Simulation summary

GGA-PBEsol gives the Al_Mo^{0} defect in Mo2Al [P-3m1] (27-atom cell, Al-rich) a defect formation enthalpy ΔH_f of -0.19 eV.
HSE06 hybrid DFT predicts that the V_Ti^{0} defect in Hf2Ti3Rh [R-3m] (24-atom cell, from the pure elements) (remark: doubtful: it includes the strain energy of another functional's geometry) has a defect formation enthalpy ΔH_f of 2.24 eV.